First-principles data

formula; symmetry; theory; average volume per atom [Å^3/atom]
Hf2Nb2Zn; I4/mmm; r²SCAN+SOC; 18.7